Calculated properties

| Formula | Space group | System | Theory | Remark | Result |
|---|---|---|---|---|---|
| amorphous In-Zn mixed oxide with a molar In-to-Zn ratio of 1:2 | - | In atom (neighbours O at 2.08, 2.10, 2.14, 2.20 and 2.25 Å; nearest metal Zn at 3.11 Å; 5.16 Å from the defect) at an O vacancy (charge +1; the missing O was bonded to 2 In and 2 Zn; nearest metals In at 1.7 Å, Zn at 2.2 Å, Zn at 2.5 Å, In at 2.6 Å and Zn at 2.9 Å) | r²SCAN | a learned potential made the glass; it may ionize in a larger cell; this form is never the stable one in HSE06 | local s spin magnetization inside the PAW sphere 0.001 electrons; p contribution to the atom's net spin in its projector augmented-wave (PAW) sphere 0.000 electrons; d contribution to the atomic spin moment inside the PAW sphere 0.000 electrons |
| m-ZrO2(-111) hydroxylated with 4.5 bridging OH nm⁻² | - | MoO2Cl2 adsorbed on a full inhibitor layer of acetylacetone (enol) (bound by Hacac + OH* → C5H7O2* + H2O; 3.0 per nm²), 1.33 nm² cell | transition-state theory on optB88-vdW//r²SCAN+rVV10 | not checked against measurements; with estimated vibrations | log10 of the rate constant for non-dissociative desorption in s⁻¹ at 250 °C 11.7 |
| TiAl3 | I4/mmm | C trapped at a vacancy of Al, the lowest of the inequivalent Al sites, C next to 2 Ti and 3 Al, including the vacancy's formation, C taken from diamond, removed Al referred to the pure element | r²SCAN+rVV10 on rescaled r²SCAN geometries | not checked against measurements | dissolution energy neglecting zero-point vibrations 2.44 eV |
| clean molybdenum (110) surface | - | reaction MoCl5 → MoCl4* + Cl* at a full inhibitor layer of pinacolborane (bound by HBpin → BC6H12O2* + ½ H2; 2.6 per nm²), 1.54 nm² cell | r²SCAN+rVV10 | not checked against measurements; an unconfirmed saddle | apparent barrier (transition state vs. separated reactants) -0.67 eV |
| TiN(111), with a full layer of O in the places of the next N, and H on one O in three | - | surface Ti atom (bonded to 2 O and 3 N, and to O of the adsorbate; 1.1 Å below the adsorbate-free surface's top heavy atom; one of 3 alike) beside reacted butanal (turned into C4H9O2 (with OH from the slab, on Ti)), coverage 1.08 per nm² | RPBE ΔSCF on r²SCAN+rVV10 geometries | its lab check passed, but had no case like this; an idealized termination; other products may be lower | Ti 2p3/2 relative binding energy (substrate line set to zero) 0.22 eV |
| Cl segregant at the Σ11 (113)[11̄0] STGB in fcc Rh | - | solute in its most stable interstitial site, area per solute 0.84 nm² | r²SCAN | this method missed its lab check | energy of the segregated solute minus that of the solute on a substitutional site in bulk Rh 0.92 eV |
| tellurium-doped HfO2, orthorhombic, space group Pbcn (No. 60), 12.5% cation-site doping | - | stress-free, one quasi-random Hf28Te4O64 cell | GGA-PBEsol | not checked against measurements | shortest lattice parameter of the pseudocubic cell 4.986 Å; middle pseudocubic lattice parameter 5.209 Å; length of the longest pseudocubic cell edge 5.635 Å |
| Si2N2O | Cmc21 | vacancy of O next to a vacancy of O, charge -1, spin 1/2, about Cs symmetry, nucleus: N with 3 Si at 1.72 to 1.76 Å, 1.76 Å from the atom with the most spin, mean of 2 alike | HSE | - | ¹⁴N principal hyperfine coupling constant (smallest in magnitude) 13.0 MHz; principal component of A(¹⁴N) with the second-largest magnitude 13.2 MHz; ¹⁴N HFC tensor principal value of greatest magnitude 15.6 MHz; core-polarization correction to the ¹⁴N Fermi-contact hyperfine coupling -0.10 MHz |
| amorphous SiO2 surface with an OH density of 4.1 nm⁻² | - | reaction O-H* + Hf(MeCp)2Me(OMe) → O-Hf(MeCp)2(OMe)* + CH4 (Hf(MeCp)2Me(OMe) = methoxo(methyl)bis(methylcyclopentadienyl)hafnium) at a full inhibitor layer of (dimethylamino)trimethylsilane (bound by SiMe3(NMe2) + H* → SiC3H9* + C2H7N; 2.8 per nm²), less one molecule per cell,, 1.45 nm² cell | ωB97M-V//r²SCAN+rVV10 | not checked against measurements; one patch of a glass that a learned potential made; the slab has a lower form | apparent barrier (transition state vs. separated reactants) 0.26 eV; ETS − EIS, with the adsorbed state as initial state (IS) 1.39 eV; ΔETS = ETS(with inhibitor) − ETS(without inhibitor), best site on each surface 0.87 eV; E(adsorbed products) − E(separated reactants) -2.07 eV; reaction energy including product desorption, relative to the separated reactants -1.92 eV |
| Pd | Fm-3m, no. 225 | solute Cd on the (111) surface, unreconstructed, with the A step (close-packed, with a square microfacet), on the vicinal (557) surface with terraces 13.4 Å wide, one Cd per 8.2 Å of step, with Cd as an adatom on the terrace, in an fcc hollow | GGA-PBEsol | not checked against measurements; on a coarse k-mesh | relative energy (lowest-energy terrace adatom site set to zero) 0.02 eV |
| amorphous oxide with a metal composition of In:Ga:Zn = 3:1:2 | - | In atom (bonded to 6 O; 3.75 Å from the defect) at interstitial H (charge -1; as H on metal; nearest metals Zn at 1.8 Å, In at 1.8 Å, Ga at 2.3 Å, Zn at 2.6 Å and In at 3.5 Å) | LAK on r²SCAN geometries | such values missed their lab check, which had only other elements; a learned potential made the glass; usually not the lowest form at this charge | ¹¹⁵In quadrupolar coupling constant C_Q -64 MHz |
| rearranged form of bare β-Ga2O3(010) | - | recoil ejection of O from the surface, kick along the outward normal to the O atom, which has 2 O-Ga bonds to the surface and is outermost, 1.37 nm² cell at 0 K, one trajectory after a recoil of 8.276 eV | r²SCAN molecular dynamics | - | ΔE_pot at 73.04 fs 6.57 eV |
| LaPd | Cmcm, no. 63 | (111) top surface, current in that plane and perpendicular to [1-10], single crystal with fully diffuse surfaces | r²SCAN + a Boltzmann size-effect model | not checked against measurements; its bulk resistivity comes from a calculation that missed its lab check | line resistivity at 295 K (5 nm CD, aspect ratio 1) 42.6 μΩ·cm; line resistivity at 295 K (10 nm CD, aspect ratio 1) 30.9 μΩ·cm; line resistivity at 295 K (20 nm CD, aspect ratio 1) 25.1 μΩ·cm |
| O vacancy with added H near the amorphous SiO2/amorphous InGaZnO4 interface (model 2) | - | 1.2 Å into the amorphous InGaZnO4 from interface 1 | r²SCAN | one site in one model; the passivant doesn't stay bonded at the defect; the defect moves or rebonds away from this site; its depth differs with its charge; this method missed its lab check | O-H bond length, charge state +3 0.999 Å; harmonic O-H stretch wavenumber, charge state +3 3062 cm-1; anharmonic O–H stretching frequency, charge state +3 2695 cm-1; harmonic O-D stretch wavenumber at charge state +3 2229 cm-1; anharmonic O-D LVM wavenumber, q = +3 2038 cm-1 |
| amorphous Al2O3 with 7.2 OH per nm² | - | reaction OH* + nPrCOOH → C4H7O2* + H2O (nPrCOOH = butanoic acid), 1.11 nm² cell, gas at 10 Pa | transition-state theory on optB88-vdW//r²SCAN+rVV10 | r2SCAN+rVV10 missed its lab check on sticking probabilities; one patch of a glass that a learned potential made; the slab has a lower form; with estimated vibrations | Arrhenius activation energy of the reaction from the adsorbed state at 250 °C 0.53 eV; log10[k(250 °C)/s⁻¹] for the adsorbed precursor state reacting 7.7; log10(k_−1/s⁻¹) for the reverse step at 250 °C 11.7; log10 of the reaction probability at 250 °C 0.0 |
| Sm-doped antipolar orthorhombic Pbca Hf0.5Zr0.5O2 with 6.25% Sm on the cation sites and 1.56% charge-compensating O vacancies on the O sites | - | stress-free, one quasi-random Hf15Zr15Sm2O63 cell | r²SCAN+rVV10 | - | ECN(Sm) 6.4; average bond distance of Sm to its bonded neighbors 2.316 Å; ECN(Hf) 6.8; average bond distance of Hf to its bonded neighbors 2.134 Å; ECN(Zr) 6.7; average bond distance of Zr to its bonded neighbors 2.146 Å |